Simulation summary

- CdZn6S7 (space group R3m, No. 160), selenium substituting for sulfur (SeS) (site 4 of 7), site fraction 1/21: HSE06 (remark: doubtful: it includes the strain energy of another functional's geometry) energy of substitution 0.23 eV
- RbScGeCl6 (space group P312, No. 149), neutral chlorine vacancy (VCl), 27-atom supercell: HSE06 (remark: doubtful) theoretical largest eigenvalue gap in the neighborhood of the Fermi level 1.959 eV
- Sc4Sb2AsTe (space group P2/m, No. 10), gallium substituting for scandium (GaSc) (next to 2 As, 3 Sb and 1 Te), site fraction 1/16: SOGGA density of states within about 0.4 eV of the Fermi energy 0.319 states/eV per atom
- pyrite-type lead dioxide(001) slab, 8.1 Å thick layer: HSE06 theoretical bandgap 1.37 eV [experiment: bulk PbO2 (β, P42/mnm): optical gap 1.7 eV]
- TiAu4 (space group C2/m, No. 12), indium substituting for gold (InAu), site fraction 1/24: MN15-L (remark: doubtful: the average over energy may be far from the value at the Fermi level itself, and can even change the other way) density of states within about 0.4 eV of the Fermi energy 0.673 states/eV per atom
- CaLa3Pd12 (space group P4/mmm), neutral Pd vacancy (site 5 of 5), 32-atom cell, from the pure elements: PET-OMat-S (machine-learned potential) defect formation energy 1.11 eV
- antimony phosphide (space group P-1, No. 2), 2D sheet, 4-layer slab: LDA (remark: doubtful) electron work function 4.67 eV
- HfFe4Al8 (space group I4/mmm), Pb substituting for Al (12-fold site), 1 in 32: PBEsol density of states within about 0.4 eV of the Fermi energy 0.535 states/eV per atom, spin polarization near the Fermi level -19.14 %, total spin moment ms of the cell 18.31 μB, largest local magnetic moment (spin contribution) 1.318 μB